DFT results

GeTe (R3m, #160), polar rhombohedral structure, in compression along [10-10], other stresses relaxed
functional: r2SCAN
remark: past the first instability in r2SCAN
compressive true stress σ_true at 10% compressive strain: 5.05 GPa
compressive true stress σ_true at 12% compressive strain: 5.31 GPa
compressive true stress σ_true at 14% compressive strain: 6.04 GPa
compressive true stress σ_true at 16% compressive strain: 6.95 GPa
compressive true stress σ_true at 18% compressive strain: 7.86 GPa
compressive true stress σ_true at 19% compressive strain: 8.23 GPa